[r2SCAN meta-GGA] K3Rh2 (space group P3, no. 143): density = 2.16 g/cm³, energy above competing phases = 37 meV/atom, cohesive energy = 2.65 eV/atom, states at Fermi level = 0.92 per eV per atom
[r²SCAN+U] NaMn6O8(PO4) (space group I41/acd, no. 142): largest atomic moment = 3.44 μB, magnetisation = 1.33 T, lead of parallel spins over the best other order = 25 meV per magnetic atom
[r2SCAN meta-GGA] BaCu3SbO5 (space group P4/nmm): volume = 19.1 Å³ per atom
[r2SCAN meta-GGA] Mn3FeBe2B4 (space group Amm2, no. 38): bulk modulus = 285 GPa
[r2SCAN meta-GGA] FeCoSi (space group Pnma, no. 62): formation energy = -0.26 eV per atom
[r²SCAN+U] NiW2O6 (space group P42/mnm, no. 136): density = 8.72 g/cm³, energy above competing phases = 8 meV/atom
[r2SCAN meta-GGA] Pt4Ge (space group P-4m2, no. 115): density = 17.82 g/cm³, energy above competing phases = 144 meV/atom, cohesive energy = 5.43 eV/atom, states at Fermi level = 1.10 per eV per atom
[r²SCAN+rVV10] AuTaWTe5 (space group P2/m, no. 10): formation energy = -0.18 eV per atom
[r²SCAN+rVV10] La4Si11As16 (space group Pmn21, no. 31), non-spin-polarized: volume = 23.2 Å³ per atom
[r2SCAN meta-GGA] MgNb2Si (space group C2/m, no. 12): formation energy = -0.43 eV per atom
[r2SCAN meta-GGA] Sc4Si (space group P-421c, no. 114): volume = 22.7 Å³ per atom
[r2SCAN meta-GGA] Mn4Ir3Ga (space group I-4m2, no. 119): bulk modulus = 180 GPa
[r²SCAN+rVV10] CuCdSbSe3 (space group P213): formation energy = -0.27 eV per atom
[r²SCAN+rVV10] CrRuTe3 (space group P-31c, no. 163): theoretical band gap = 0.00 eV
[HSE06 hybrid DFT] B2SO6 (space group Ibam): Young's modulus in HSE06 = 140 GPa, shear modulus in HSE06 = 58 GPa, bulk modulus in HSE06 = 81 GPa, Young's modulus over density = 49.5 GPa cm³/g
[r2SCAN meta-GGA] Mg4Co2Pd5Sb4 (space group P-42m, no. 111): formation energy = -0.43 eV per atom